DFT results

Task: estimate the MACE-MPA-0 (machine-learned potential) result for Cd2S5Se3Zn6 (P3m1).
Answer: shear modulus (Hill average) 21.76 GPa, Young's modulus (Hill average) 57.88 GPa, elastic constant C11 88.59 GPa, elastic constant C12 42.10 GPa, elastic constant C13 34.33 GPa and elastic constant C33 113.8 GPa

Task: estimate the SevenNet-l3i5 (machine-learned potential) result for As3Mn4Na4P (P4mm) (remark: doubtful: it relaxed to a cell whose proportions differ from the given one's by over 8%).
Answer: shear modulus (Hill average) 17.03 GPa, Young's modulus (Hill average) 38.83 GPa, Poisson's ratio (Hill average) 0.140, longitudinal speed of sound in a polycrystal 3.087 km/s, transverse speed of sound in a polycrystal 1.997 km/s and elastic Debye temperature 247.2 K

Task: estimate the PET-OMat-S (machine-learned potential) result for Li2TaSbO6 (R-3).
Answer: shear modulus (Hill average) 100.7 GPa, Young's modulus (Hill average) 245.1 GPa, elastic constant C11 258.5 GPa, elastic constant C12 48.59 GPa, elastic constant C13 104.7 GPa and elastic constant C33 277.3 GPa

Q: What does PET-OMat-S (machine-learned potential) give for NiPdSi4 (R-3m) (remark: doubtful: it relaxed to a cell whose proportions differ from the given one's by over 8%)?
A: The shear modulus (Hill average) is 32.08 GPa, the Young's modulus (Hill average) is 89.03 GPa, the elastic constant C11 is 184.7 GPa, the elastic constant C12 is 113.5 GPa, the elastic constant C13 is 104.1 GPa and the elastic constant C33 is 178.1 GPa.

Q: What does SevenNet-l3i5 (machine-learned potential) give for Ba3Nb2O9Zr (P4/mmm)?
A: The shear modulus (Hill average) is 76.67 GPa, the Young's modulus (Hill average) is 197.2 GPa, the Poisson's ratio (Hill average) is 0.286, the longitudinal speed of sound in a polycrystal is 6.390 km/s, the transverse speed of sound in a polycrystal is 3.497 km/s and the elastic Debye temperature is 473.8 K.

Task: estimate the MACE-MPA-0 (machine-learned potential) result for PbHg3SeTe3 (P4/mmm).
Answer: shear modulus (Hill average) 13.38 GPa, Young's modulus (Hill average) 35.86 GPa, elastic constant C11 57.71 GPa, elastic constant C12 23.56 GPa, elastic constant C13 25.80 GPa and elastic constant C33 72.38 GPa

Q: What does SevenNet-0 (machine-learned potential) give for rock salt potassium bromide?
A: The shear modulus (Hill average) is 6.26 GPa, the Young's modulus (Hill average) is 14.38 GPa, the elastic constant C11 is 20.14 GPa, the elastic constant C12 is 0.15 GPa, the elastic constant C44 is 4.54 GPa and the Poisson's ratio (Hill average) is 0.148.
In the lab, KBr (Fm-3m) shows a shear modulus of 8 GPa (polycrystal, 97% dense), a Young's modulus of 26.9 GPa (cubic, single crystal), a C11 of 33.3 GPa (single crystal, 298 K), a C12 of 5.8 GPa (NaCl type, single crystal, 298 K, adiabatic), a C44 of 5 GPa (NaCl type, single crystal) and a Poisson's ratio of 0.275 (rock salt, 300 K, Hill average of single-crystal constants, ultrasonic pulse).

Q: What does PBE give for GaIn3Sb4 (P-43m) (remark: doubtful)?
A: The shear modulus (Hill average) is 14.84 GPa, the Young's modulus (Hill average) is 39.42 GPa, the elastic constant C11 is 53.47 GPa, the elastic constant C12 is 30.78 GPa, the elastic constant C44 is 17.75 GPa and the Poisson's ratio (Hill average) is 0.329.

Task: estimate the PBEsol result for PbSi5Sn2 (P-42m) (same cell size and shape as Sn2GeSi5).
Answer: shear modulus (Hill average) 37.70 GPa, Young's modulus (Hill average) 99.32 GPa, elastic constant C11 124.2 GPa, elastic constant C12 74.00 GPa, elastic constant C13 72.54 GPa and elastic constant C33 128.7 GPa

Task: estimate the EAM (force field) result for α-titanium.
Answer: shear modulus (Hill average) 37.45 GPa, Young's modulus (Hill average) 100.5 GPa and energy relative to the fcc structure -6.49 meV/atom
Experiment gives it a shear modulus of 44 GPa (α (hcp), 293 K) and a Young's modulus of 110 GPa (approximate).

Task: estimate the MACE-MPA-0 (machine-learned potential) result for Se2TaTe2Ti (Pm).
Answer: shear modulus (Hill average) 14.05 GPa, Young's modulus (Hill average) 33.96 GPa, Poisson's ratio (Hill average) 0.209, longitudinal speed of sound in a polycrystal 2.433 km/s, transverse speed of sound in a polycrystal 1.476 km/s and elastic Debye temperature 160.8 K

Task: estimate the MACE-MPA-0+D3(BJ) (machine-learned potential) result for cubic perovskite yttrium orthoaluminate.
Answer: shear modulus (Hill average) 137.8 GPa, Young's modulus (Hill average) 337.0 GPa, elastic constant C11 376.7 GPa, elastic constant C12 115.4 GPa and elastic constant C44 142.8 GPa

Q: What does PET-MAD-S 1.6 (machine-learned potential) give for CGe4Si4Sn (R3m)?
A: The shear modulus (Hill average) is 40.83 GPa, the Young's modulus (Hill average) is 104.6 GPa, the elastic constant C11 is 127.4 GPa, the elastic constant C12 is 54.21 GPa, the elastic constant C13 is 44.48 GPa and the elastic constant C33 is 179.8 GPa.

Task: estimate the rVV10 result for MoS4W (P-6m2).
Answer: shear modulus (Hill average) 37.36 GPa, Young's modulus (Hill average) 92.47 GPa, elastic constant C11 216.4 GPa, elastic constant C12 54.11 GPa and elastic constant C13 12.93 GPa

Q: What does PBEsol give for InKSn (F-43m)?
A: The shear modulus (Hill average) is 14.68 GPa, the Young's modulus (Hill average) is 37.08 GPa, the elastic constant C11 is 52.90 GPa, the elastic constant C12 is 12.70 GPa, the elastic constant C44 is 11.87 GPa and the Poisson's ratio (Hill average) is 0.263.

Task: estimate the MACE-MPA-0 (machine-learned potential) result for Co2PdPtSi4 (Pm).
Answer: shear modulus (Hill average) 78.94 GPa and Young's modulus (Hill average) 206.9 GPa